First-principles data

Task: estimate the RPBE//rev-vdW-DF2 result for the reaction Ti(N(CH3)2)Cl2* → Ti(N(CH3)2)Cl* + Cl* on Si/Ti-terminated C54-TiSi2(131) (axes a < b < c) (remark: this method puts whole depositions too far uphill).
Answer: reaction energy with each species adsorbed separately -0.09 eV

Task: estimate the rev-vdW-DF2 result for the reaction CO2* → CO* + O* on Mo(321) precovered with 9.0 CO per nm² (1.11 nm² cell) (remark: not checked against measurements; the layer rearranges into a higher form than its reference, and a lower one may exist; the surface itself rearranges; the layer rearranges into a lower form than its reference; the layer has a lower arrangement that the search missed; the search may have missed a lower arrangement of the layer).
Answer: reaction energy with each species adsorbed separately -0.80 eV

Q: What does RPBE//r2SCAN+rVV10 give for the reaction NMe2* → MeN=CH2* + H* (ligand's decomposition on a metal; following HNMe2 → NMe2* + H) on clean Co(0001) (cell cross-section 0.84 nm² parallel to the surface) (remark: not checked against measurements)?
A: The energy of reaction is 0.20 eV and the ΔE_rxn, product at the best site found is -0.01 eV.

Task: estimate the rev-vdW-DF2 result for the reaction Hf(N(CH3)2)3* → Hf(N(CH3)2)2* + N(CH3)2* on Si-terminated HfSi(210) (axes b < c < a) (remark: this method puts whole depositions too far uphill).
Answer: reaction energy with each species adsorbed separately 0.84 eV

Q: What does rev-vdW-DF2 give for the surface step MoBr2* + H* → MoBr* + HBr* on the Mo/Si-terminated (110) surface of tetragonal MoSi2 (remark: this method puts whole depositions too far uphill)?
A: The reaction energy with each species adsorbed separately is 1.85 eV.

Q: What does optB88-vdW//rev-vdW-DF2 give for the loss of one H atom from adsorbed NH3 to the Ir(100) surface, leaving NH2* and H* (remark: not checked against measurements)?
A: The reaction energy with each species adsorbed separately is -0.31 eV.

Task: estimate the PBE0-D3(BJ) on r2SCAN+rVV10 geometries result for the reaction Si-O + HF → Si-F + H-O of one molecule with one Si-O bond in non-crystalline Na2Si2O5 (at one 1.58 Å bond picked for a low product, with the attacked Si bonded to 4 O, and the leaving O to 1 Si and 3 Na at angles of 98°, 104° and 114° to the bond) (remark: the same calculation in r2SCAN+rVV10 missed its lab check on reaction energies; a learned potential made the glass; other bonds change too; the search is unsure in glasses with a metal; the molecule splits at another bond first; the attacked bond doesn't fully break).
Answer: reaction energy ΔE referenced to the isolated molecule and the bare glass, negative if favorable -1.34 eV

Task: estimate the RPBE//rev-vdW-DF2 result for the reaction TaCp(CO)3* → TaCp(CO)2* + CO* on N-terminated ε-TaN(10-11) (remark: this method puts whole depositions too far uphill; a pose with a barely broken bond is lower).
Answer: reaction energy with each species adsorbed separately -0.55 eV

Q: What does RPBE//rev-vdW-DF2 give for CH2CC(ads) → CH2(ads) + C2(ads) on Ni2Al3(10-11) with Al termination (remark: not checked against measurements)?
A: The reaction energy with each species adsorbed separately is 0.21 eV.

Q: What does RPBE//rev-vdW-DF2 give for the reaction Hf(N(CH3)2)3(NH)* → Hf(HN(CH3)2)(N(CH3)2)2N* on Hf/N-terminated HfN(100) (remark: this method puts whole depositions too far uphill)?
A: The reaction energy with each species adsorbed separately is 0.77 eV.

Task: estimate the RPBE//r2SCAN+rVV10 result for the reaction CH3* + H* → CH4(g) (recombinative desorption) at the two atoms of one dimer (Ge-CH3 and Sn-H) on otherwise Cl-passivated Ge(001)-2×1 surface (cell cross-section 2.56 nm² parallel to the surface) (remark: not checked against measurements; the surface rearranged as it relaxed).
Answer: overall reaction energy, products separated -0.08 eV, energy change of reaction up to the adsorbed products 0.04 eV and desorption energy of the gas-phase product -0.12 eV

Q: What does rev-vdW-DF2 on r2SCAN+rVV10 geometries give for the reaction Si-N + HBr → Si-Br + H-N of one molecule with one Si-N bond in non-crystalline Hf2Si2O5N2 (one 1.69 Å bond picked for low TS energy, with 3 O and 1 N on the attacked Si and 1 Si and 3 Hf on the leaving N, whose other bonds make 95°, 97° and 138° with the reacting bond) (remark: the same calculation in r2SCAN+rVV10 missed its lab check on reaction energies; a learned potential made the glass; the search is unsure in glasses with a metal; the molecule splits at another bond first; the attacked bond doesn't fully break)?
A: The reaction energy ΔE referenced to the isolated molecule and the bare glass, negative if favorable is 0.15 eV.

Q: What does rev-vdW-DF2//r2SCAN+rVV10 give for the reaction Si2H5* + H* → SiH2* + SiH4(g) (elimination from an adsorbed fragment; the group's SiH3 leaves with the other site's H, and its Si atom bonds to that site) at the two atoms of one dimer (Ge-Si2H5 and Ge-H) on otherwise H-covered Ge(001)-2×1 (2.56 nm² cell) (remark: not checked against measurements)?
A: The overall reaction energy, products separated is 1.10 eV, the energy change of reaction up to the adsorbed products is 0.88 eV and the desorption energy of the gas-phase product is 0.22 eV.

Task: estimate the RPBE//r2SCAN+rVV10 result for the etch step (*C)3Si• + F2(g) → (*C)3SiF + F(g) (the dangling bond taking F from F2) on 4H-SiC(0001) with a single hydrogen atom chemisorbed on each first-layer Si atom (computational cell spanning 0.98 nm² in the surface plane) (remark: not checked against measurements; on the hexagonally stacked one of this polytype's two terraces; other bonds change too).
Answer: energy of reaction for infinitely separated reactants and products -4.30 eV, final-state energy relative to the separated reactants (products still adsorbed) -6.56 eV and desorption energy E_des of the volatile product 2.26 eV

Q: What does PBE0-D3(BJ) on r2SCAN+rVV10 geometries give for the reaction Si-CH3 + HBr → Si-Br + CH4 of one molecule with one Si-CH3 bond in p-OSG (SiCOH) with 2 CH3 per 3 Si (cell composition Si27C18O45H54) (scission of one 1.84 Å bond chosen for its low-lying transition state, with 3 O and 1 C around the attacked silicon and 3 H and 1 Si around the leaving carbon, whose other bonds lie 111°, 111° and 112° from it) (remark: the same calculation in r2SCAN+rVV10 missed its lab check on reaction energies; the glass is a bond-switching model)?
A: The E(reacted glass) + E(gas-phase by-product) − E(pristine glass) − E(gas-phase reactant) is -1.03 eV.

Q: What does RPBE//rev-vdW-DF2 give for HCHO(ads) → CH2(ads) + O(ads) on Al-terminated D023-ZrAl3(110) (remark: not checked against measurements)?
A: The reaction energy with each species adsorbed separately is -1.77 eV.

Task: estimate the r2SCAN+rVV10//rev-vdW-DF2 result for the reaction CH3C* → CH2C* + H* on Al/Ru-terminated RuAl(110) (remark: not checked against measurements; the slab's lower magnetic state isn't used).
Answer: reaction energy with each species adsorbed separately 0.05 eV

Q: What does optB88-vdW//rev-vdW-DF2 give for the loss of one H atom from adsorbed CH3CH2CH2C to the Rh(100) surface, leaving CH3CH2CHC* and H* (remark: not checked against measurements)?
A: The reaction energy with each species adsorbed separately is 0.05 eV.

Q: What does RPBE//r2SCAN+rVV10 give for the ligand transfer F* + AlCl(CH3)2 → CH3* + AlFCl(CH3), which hands CH3 to a top Al atom (originally bonded to 6 F; already with 1 CH3 in place of as many F) on α-AlF3(01-12) at the hexacoordinated surface site (simulation cell with a 1.92 nm² cross-section parallel to the surface) (remark: not checked against measurements; the product has a lower form)?
A: The reaction energy at infinite separation of both reactants and products is 1.86 eV and the desorption energy of the volatile product is 1.13 eV.

Task: estimate the optB88-vdW//rev-vdW-DF2 result for the splitting of adsorbed SiH3CH3 into adsorbed SiH2CH3 and one hydrogen adatom on Si-terminated NbSi2(10-12) with silicon predeposited at an areal density of 13.7 atoms/nm² (1.53 nm² of surface per periodic cell) (remark: not checked against measurements; the layer has a lower arrangement that the search missed).
Answer: reaction energy with each species adsorbed separately -0.89 eV

Q: What does rev-vdW-DF2 give for HCHO* → CH2* + O* on Ru(0001) already carrying 2.9 × 10¹⁴ PF3/cm² (1.02 nm² of surface per periodic cell) (remark: not checked against measurements)?
A: The reaction energy with each species adsorbed separately is -1.05 eV.

Task: estimate the r2SCAN+rVV10//rev-vdW-DF2 result for the reaction Al(acac)Cl* → AlCl* + acac* on Al-terminated NiAl(100) (acac: acetylacetonate) (remark: this method puts whole depositions too far uphill).
Answer: reaction energy with each species adsorbed separately 0.29 eV

Task: estimate the r2SCAN+rVV10 result for the reaction Si-CH3 + HBr → Si-Br + CH4 of one molecule with one Si-CH3 bond in organosilicate glass (SiCOH) with one methyl group to three Si (modelled as Si30C10O55H30) (at one 1.84 Å bond picked for a low transition state, with the attacked Si bonded to 3 O and 1 C, and the leaving C to 3 H and 1 Si at angles of 111°, 111° and 111° to the bond) (remark: this method missed its lab check on reaction energies; the glass is a bond-switching model).
Answer: E(reacted glass) + E(gas-phase by-product) − E(pristine glass) − E(gas-phase reactant) -0.98 eV

Q: What does RPBE//rev-vdW-DF2 give for Al(C2H5)I2(ads) → AlI2(ads) + C2H5(ads) on Al/Cu-terminated θ CuAl2(101) (remark: this method puts whole depositions too far uphill)?
A: The reaction energy with each species adsorbed separately is 0.20 eV.